Task: estimate the PBEsol ΔSCF on r²SCAN+rVV10 geometries result for a surface Ga atom (bonded to H and 3 O; 1.9 Å below the adsorbate-free surface's top heavy atom) beside reacted trisilylamine (split into H8NSi3 (on O and Zn) and H (on Ga)) on bare a-InGaZnO₄ (adsorption density 0.86 nm⁻²) (remark: its lab check passed, but had no case like this; one small patch, and a learned potential made the glass; its calibration, in a metal, may not carry over; other products may be lower).
Answer: core-level Ga 2p3/2 binding energy (from the vacuum level of the adsorbate-free surface, calibrated to one measured line) 1122.76 eV